Simulation summary

| crystal | space group | theory | result | experimental value |
|---|---|---|---|---|
| LuY₃La₂O₉ | P3m1, No. 156 | SevenNet-l3i5 (machine-learned potential) | Voigt–Reuss–Hill shear modulus 25.52 GPa; Hill-averaged Young's modulus 71.84 GPa; c11 210.4 GPa; c12 140.3 GPa; c13 88.64 GPa; c33 150.7 GPa | - |
| V₂ZrSe₄ | Cm, No. 8 | MACE-MPA-0 (machine-learned potential) | Voigt–Reuss–Hill shear modulus 34.94 GPa; Hill-averaged Young's modulus 87.35 GPa; Poisson's ratio ν_H in the Hill approximation 0.250; polycrystalline longitudinal elastic wave velocity v_l 4.237 km s⁻¹; v_t (polycrystal) 2.446 km s⁻¹; Debye temperature (elastic) 294.6 K | - |
| Pt₂Rh₃Co₂ | C2/m, No. 12 | PET-OMat-S (machine-learned potential) | Voigt–Reuss–Hill shear modulus 109.1 GPa; Hill-averaged Young's modulus 266.5 GPa; Poisson's ratio ν_H in the Hill approximation 0.222; polycrystalline longitudinal elastic wave velocity v_l 4.646 km s⁻¹; v_t (polycrystal) 2.778 km s⁻¹; Debye temperature (elastic) 382.4 K | - |
| Ca3SiO5 | I4/mcm | r²SCAN | Voigt–Reuss–Hill shear modulus 67.54 GPa; Hill-averaged Young's modulus 167.7 GPa; c11 178.9 GPa; c12 50.22 GPa; c13 80.36 GPa | Ca3SiO5 (phase not stated): Young's modulus = 135 GPa |